Crystal & Symmetry & Case & Theory & Remark & Result \\
\hline
monoclinic HfO$_2$ & P2$_1$/c, no. 14 & Si$_\text{Hf}$-Si$_\text{Hf}$ complex, net magnetization 0 μB (q = -2), 1 μB (q = -3), metastable geometry for q = -2 & HISS & a lower electronic state was found; one charge is never the lowest (negative U); the pair isn't bound at some charges; such values missed their lab check & vertical photoionisation energy for electron release from charge state -3 2.91 eV \\
ordered Hf$_{0.5}$Zr$_{0.5}$O$_2$ & Pc, no. 7 & Ti$_\text{Hf}$, total magnetic moment 2 μB for q = +2 and 1 μB for q = +1 & r²SCAN & the same atoms are lower as another defect; one charge would lose its carrier to a band; the host also self-traps holes; such energies were too low in their lab check & vertical optical ionization energy, hole to the valence band, initial charge state +2 0.74 eV \\
β-Ga$_2$O$_3$ & C2/m, no. 12 & V$_\text{O}$-Ca$_\text{Ga}$ complex, Ga site with 4 O neighbours at a mean 1.84 Å and O site with 3 Ga neighbours at a mean 1.91 Å, magnetic moment 2 μ_B at q = +3 and 1 μ_B at q = +2 & HSE & the host also self-traps holes; such energies were too low in their lab check & vertical optical ionization energy, hole to the valence band, initial charge state +3 1.60 eV \\
h-BN & - & Al$_\text{B}$, total magnetic moment 0 μB for q = 0 and 1 μB for q = -1 & HISS & one charge is never the lowest (negative U); such values missed their lab check & vertical photoionisation energy for electron release from charge state -1 2.54 eV; vertical transition energy for radiative hole capture, initial charge state -1 3.72 eV \\
wurtzite AlN & P63mc & interstitial Al, net spin 0 μB at charge +3 and 1 μB at charge +2, in a metastable form at charge +2 & DD-r²SCAN & one charge is never the lowest (negative U); such values missed their lab check & vertical photoionisation energy for electron release from charge state +2 4.21 eV; vertical transition energy for radiative hole capture, initial charge state +2 2.44 eV \\
monoclinic ZrO2 & P21/c & Tc on Zr's site, net spin 1 μB at charge -4 and 0 μB at charge -5 & HISS & one charge is never the lowest (negative U); such values missed their lab check & vertical photoionisation energy for electron release from charge state -5 1.35 eV \\
4H-SiC & P63mc & B on C's site next to interstitial H, on the quasi-cubic site of C, net spin 1 μB at charge -1 and 0 μB at charge -2 & HSE & one charge is never the lowest (negative U); the pair isn't bound at some charges; such energies were too low in their lab check & vertical photoionisation energy for electron release from charge state -2 1.82 eV; vertical transition energy for radiative hole capture, initial charge state -2 1.32 eV \\
sinoite (N$_2$OSi$_2$) & - & P$_\text{Si}$, total magnetic moment 0 μB for q = +1 and 1 μB for q = 0 & HISS & one charge is never the lowest (negative U); such values missed their lab check & vertical photoionisation energy for electron release from charge state 0 4.33 eV; vertical transition energy for radiative hole capture, initial charge state 0 3.10 eV \\